Computed values

| crystal | space group | system | theory | result | lab value |
|---|---|---|---|---|---|
| ZrTc<sub>2</sub>O<sub>6</sub> | P-31m, No. 162 | - | r2SCAN | density 6.11 g/cm³; energy above the convex hull of competing phases 53 meV/atom; atomization energy per atom 6.22 eV per atom | - |
| Na2Al2O(BO3)2 | P-3 | - | r2SCAN+rVV10 | density 2.21 g/cm³; atomization energy per atom 5.99 eV per atom | Na2Al2O(BO3)2 (trigonal, P-31c): density = 2.532 g/cm³ (powder, calculated from X-ray cell, X-ray Rietveld refinement) |
| LiOsO<sub>4</sub> | C2/m, No. 12 | - | r2SCAN | density 6.66 g/cm³; energy above the convex hull of competing phases 69 meV/atom; atomization energy per atom 4.82 eV per atom | - |
| BaPbAu<sub>4</sub>S<sub>4</sub> | C2, No. 5 | - | optB86b-vdW | density 8.20 g/cm³; energy above the convex hull of competing phases 20 meV/atom | - |
| YAg<sub>3</sub>Cl<sub>6</sub> | R3, No. 146 | - | r2SCAN+rVV10 | density 4.25 g/cm³; energy above the convex hull of competing phases 20 meV/atom; atomization energy per atom 3.64 eV per atom | - |
| YAgAs | P4/nmm, No. 129 | - | r2SCAN | density 6.82 g/cm³; energy above the convex hull of competing phases 88 meV/atom; atomization energy per atom 4.41 eV per atom; electronic DOS g(E<sub>F</sub>) 0.26 per eV per atom | - |
| RbAu<sub>3</sub>Se<sub>2</sub> | P-3m1, No. 164 | - | PBEsol | density 8.25 g/cm³ | - |
| MnRhP | P4/nmm, No. 129 | - | r2SCAN+rVV10 | density 7.55 g/cm³; energy above the convex hull of competing phases 127 meV/atom; atomization energy per atom 4.91 eV per atom; electronic DOS g(E<sub>F</sub>) 0.25 per eV per atom | - |
| NbVCl6 | R3 | - | r2SCAN+U+rVV10 | density 3.16 g/cm³; energy above the convex hull of competing phases 31 meV/atom | - |
| Ti3HC2O2 | P-3m1 | - | PBE | density 4.34 g/cm³; energy above the convex hull of competing phases 49 meV/atom; atomization energy per atom 6.55 eV per atom; electronic DOS g(E<sub>F</sub>) 0.15 per eV per atom | - |
| cubic Rb<sub>2</sub>KGaF<sub>6</sub> | - | - | r2SCAN | density 3.85 g/cm³; energy above the convex hull of competing phases -17 meV/atom; atomization energy per atom 4.11 eV per atom | - |
| NaPdH3 | Pm-3m | - | r2SCAN | density 4.81 g/cm³; energy above the convex hull of competing phases -49 meV/atom; atomization energy per atom 2.74 eV per atom; electronic DOS g(E<sub>F</sub>) 0.11 per eV per atom | - |
| SrY<sub>2</sub>Al<sub>2</sub>O<sub>7</sub> | I4/mmm, No. 139 | - | r2SCAN | density 5.39 g/cm³; energy above the convex hull of competing phases 1 meV/atom; atomization energy per atom 6.64 eV per atom | - |
| Y<sub>4</sub>PdBr<sub>5</sub> | C2/m, No. 12 | - | optB86b-vdW | density 4.92 g/cm³; energy above the convex hull of competing phases 44 meV/atom; electronic DOS g(E<sub>F</sub>) 0.65 per eV per atom | - |
| ScNiAl<sub>2</sub> | Cmcm, No. 63 | - | r2SCAN | density 4.15 g/cm³; energy above the convex hull of competing phases -51 meV/atom; atomization energy per atom 4.65 eV per atom; electronic DOS g(E<sub>F</sub>) 0.40 per eV per atom | - |
| TiPtBe | Pnma | - | r2SCAN | density 10.25 g/cm³; atomization energy per atom 5.49 eV per atom; electronic DOS g(E<sub>F</sub>) 0.60 per eV per atom | - |
| Mg2HfBr6 | P3m1 | - | r2SCAN+rVV10 | density 5.14 g/cm³; energy above the convex hull of competing phases 54 meV/atom; atomization energy per atom 3.68 eV per atom | - |
| Cs<sub>3</sub>Co<sub>2</sub>O<sub>5</sub> | C2, No. 5 | - | r2SCAN+U | density 4.62 g/cm³ | - |
| Sr<sub>3</sub>Rh<sub>3</sub>C<sub>2</sub> | P-62m, No. 189 | no spin | r2SCAN | density 6.07 g/cm³; atomization energy per atom 4.61 eV per atom; electronic DOS g(E<sub>F</sub>) 0.47 per eV per atom | - |
| manganese monouranate | Imma, No. 74 | - | r2SCAN+U | density 7.59 g/cm³; energy above the convex hull of competing phases -26 meV/atom | density = 7.54 g/cm³ (X-ray density) |
| KB<sub>3</sub>H<sub>3</sub> | Fm-3m, No. 225 | - | PBE | density 1.40 g/cm³; energy above the convex hull of competing phases 46 meV/atom; atomization energy per atom 4.08 eV per atom | - |
| calcite (calcium carbonate) | - | - | r2SCAN | density 2.71 g/cm³; energy above the convex hull of competing phases -223 meV/atom; atomization energy per atom 6.08 eV per atom | density = 2.7 g/cm³ (calcite), cohesive energy = 2850 kJ/mol (standard enthalpy of atomisation) |
| Ho2Cu4Ge3Si | P4mm | - | r2SCAN | density 8.50 g/cm³; energy above the convex hull of competing phases -1 meV/atom; electronic DOS g(E<sub>F</sub>) 0.20 per eV per atom | - |
| Li<sub>3</sub>Sn | P6<sub>3</sub>/mmc, No. 194 | - | PBE | density 2.84 g/cm³; energy above the convex hull of competing phases 93 meV/atom; atomization energy per atom 2.30 eV per atom; electronic DOS g(E<sub>F</sub>) 0.49 per eV per atom | - |
| Sc<sub>2</sub>OSe | P4/mmm, No. 123 | - | PBE | density 4.46 g/cm³; atomization energy per atom 5.55 eV per atom; electronic DOS g(E<sub>F</sub>) 0.76 per eV per atom | - |
| half-Heusler VCoSb | - | - | r2SCAN | density 7.84 g/cm³; atomization energy per atom 4.16 eV per atom; electronic DOS g(E<sub>F</sub>) 0.96 per eV per atom | - |
| B9O | C2/m | - | r2SCAN | density 2.55 g/cm³; energy above the convex hull of competing phases 26 meV/atom; atomization energy per atom 6.32 eV per atom | - |
| AgCrF<sub>6</sub> | P-1, No. 2 | - | r2SCAN+U | density 4.41 g/cm³; energy above the convex hull of competing phases -28 meV/atom | - |
| La<sub>3</sub>MnN<sub>4</sub>H | I4/mcm, No. 140 | - | r2SCAN | density 6.74 g/cm³; energy above the convex hull of competing phases 4 meV/atom; atomization energy per atom 5.27 eV per atom | - |
| LiMg2MnH6 | Fm-3m | - | r2SCAN | density 2.65 g/cm³; energy above the convex hull of competing phases 44 meV/atom; atomization energy per atom 2.48 eV per atom | - |
| SrRu<sub>2</sub>Ge<sub>2</sub> | I4/mmm, No. 139 | - | r2SCAN | density 7.50 g/cm³; energy above the convex hull of competing phases -101 meV/atom; atomization energy per atom 4.98 eV per atom; electronic DOS g(E<sub>F</sub>) 0.36 per eV per atom | - |
| TbRhPtGe | Pna2<sub>1</sub>, No. 33 | - | PBE | density 12.12 g/cm³; energy above the convex hull of competing phases 32 meV/atom; electronic DOS g(E<sub>F</sub>) 0.64 per eV per atom | - |